Computed values

| Crystal | Case | Functional | Remark | Result |
|---|---|---|---|---|
| theta-Al$_{2}$O$_{3}$ | palladium interstitial, lowest-energy state along the hop path | DFT-PBEsol | a rival form or path lies close; not checked against measurements | minimum eigenvalue of the elastic dipole tensor P(q = +2), electron chemical potential at the VBM (positive for a defect that expands the host) 1.3 eV; elastic dipole tensor, middle principal component, q = +2, E$_{F}$ at VBM, positive if the defect expands the lattice 17.9 eV; P$_{1}$ in the +2 charge state for E$_{F}$ = E$_{v}$ (elastic dipole principal values ordered P$_{1}$ ≥ P$_{2}$ ≥ P$_{3}$, positive for dilatation of the crystal) 33.9 eV |
| baddeleyite-type HfO$_{2}$ | tantalum-barium pair ($\mathrm{Ta_{Hf}}$–$\mathrm{Ba_{Hf}}$), total magnetic moment 0 μB for q = +1 and 1 μB for q = 0 | DFT-HSE06 | one charge is never the lowest (negative U); from an extrapolated curve; such barriers missed their lab check, and real ones can be far lower | classical electron capture barrier at charge +1 from the configuration coordinate diagram 0.01 eV; E$_{b}$ (Marcus), electron capture, q = +1 0.08 eV |
| Zn on Al's site near the interface of amorphous Al2O3 on amorphous InGaZnO4 | 0.9 Å into the amorphous Al2O3 from interface 1, at a site bonded to 4 O | DFT-r2SCAN | one site in one model; includes a wider rearrangement of the stack; involves a charge at which the stack's own anions bond to each other; not converged with the cell's size; the same calculation in HSE06 missed its lab check | U_eff (q = 0) 0.12 eV |
| unsupported (112) nanosheet comprising 8 cationic layers of t-Hf$_{0.5}$Zr$_{0.5}$O$_{2}$ (P42/nmc) | indexing cell: 3.6 × 3.6 × 5.2 Å, cation order: alternating Hf/Zr planes, H$_{2}$O coverage: 5 per 37 Å² cell on each face | r²SCAN+rVV10 | not checked against measurements; it may have no barrier to the lower form; some molecules are loosely bound and turn easily; sensitive to the arrangement of H; only metastable | mean bond distance of OH bridging 3 cations on the side with the higher vacuum level 2.33 Å; average Bader charge q(OH) at sites with 3 nearest-neighbour cations on the face of higher vacuum level -0.69 e; mean Bader charge of H2O bound to no cations (at the face with the higher vacuum level) -0.02 e; average bond length d of H$_{2}$O with 1 cation neighbor on the higher-vacuum-level side 2.34 Å; average H$_{2}$O Bader charge on the termination with the higher vacuum level (species bound to 1 cation) -0.02 e |